We ran r²SCAN+rVV10 on the band of the symmetric C-H stretch of CH3 bonded to Si (3 modes per cell) at the reacting site after the step O-H* + SiMe3(NMe2) → O-SiMe3* + HNMe2 on hydroxylated m-ZrO2(-111) (4.5 μ-OH per nm²) (cell area 1.3 nm²) (remark: such values missed their lab check in r2SCAN+rVV10; the product may have lower forms) and found that its harmonic wavenumber of the band's lowest mode is 2998 cm-1 and its harmonic wavenumber of the band's highest mode is 3008 cm-1. When the aqueous complexation reaction [Ni(H2O)6]2+ + N2H4 = [Ni(N2H4)(H2O)5]2+ + H2O (ligand, in any protonation state: hydrazine) is calculated with PBE0-D3(BJ)/SMD//B3LYP-D4 with 12 explicit outer waters (remark: the same calculation in ωB97M-V/SMD missed its lab check; the method's mean absolute error on like measurements is 2.2 log units), the log10 of the binding constant at 25 °C is 4.7. We ran scalar-relativistic r²SCAN on a pair of neutral Co and Rb atoms in vacuum (lowest state found, E(AB) − E(A) − E(B)) (remark: not checked against measurements; r2SCAN's free Co atom has a configuration that isn't the lowest in CCSD(T)) and found that its interaction energy (1.5 Å apart) is 9.842 eV, its interaction energy (1.6 Å apart) is 6.257 eV, its interaction energy (1.8 Å apart) is 2.152 eV, its interaction energy (2 Å apart) is 0.521 eV, its interaction energy (2.2 Å apart) is -0.311 eV and its interaction energy (2.4 Å apart) is -0.830 eV. When e + Mo(CO)4(OH2) → CO + Mo(CO)3(OH2)+ + 2e (dissociative ionization, gas phase) is calculated with r²SCAN-D4//ωB97X-D3(BJ) (remark: not checked against measurements), the thermochemical threshold energy at 0 K is 9.20 eV.